Q: What does r²SCAN ΔSCF on r²SCAN+rVV10 geometries give for a surface Hf atom (bonded to 5 O and H, and to C of the adsorbate; 0.8 Å below the adsorbate-free surface's top heavy atom) beside intact adsorbed AlEt3 on HfO₂(001) (monoclinic, clean surface) (areal coverage of 0.95 per square nanometer) (remark: its lab check passed, but had no case like this; the surface is metastable, as it has a lower form; its calibration, in a metal, may not carry over; at best metastable, as a reacted form is lower; less sure for a transition metal in a compound)?
A: The Hf 4f7/2 BE (vs. E_vac of the adsorbate-free surface, one-point calibration to experiment) is 22.18 eV.